DFT results

Mn6Fe17O32 in C2/m was studied in r2SCAN+U, where its E_form equals -1.7 eV/atom.